Q: What does r2SCAN give for Sr2Mg6Ge3 in P-62m?
A: The ρλ product along the least favorable axis is 68.8 ×10⁻¹⁶ Ω m².

Q: What does r2SCAN give for Li₂PdIn in F-43m?
A: The reflectivity (450 nm) is 50 %, the reflectivity (550 nm) is 83 %, the reflectivity (633 nm) is 88 % and the reflectivity (650 nm) is 89 %.

Task: estimate the r2SCAN result for BaMgRu₂O₈ in P-3.
Answer: V/N 16 A^3/atom

Task: estimate the r2SCAN result for chinleite-(Nd) (NaNd(SO₄)₂·H₂O).
Answer: number of 5d electrons per neodymium atom in filled states 1.1, VBM-referenced center of mass of the occupied Nd 5d partial DOS -3.68 eV, number of 1s electrons per hydrogen atom in filled states 0.3, VBM-referenced center of mass of the occupied H 1s partial DOS -6.50 eV, number of 3p electrons per sulfur atom in filled states 1.2 and VBM-referenced center of mass of the occupied S 3p partial DOS -5.90 eV